First-principles data

Be2Si2As3P [C2] by r2SCAN meta-GGA => E_f -0.3 eV atom⁻¹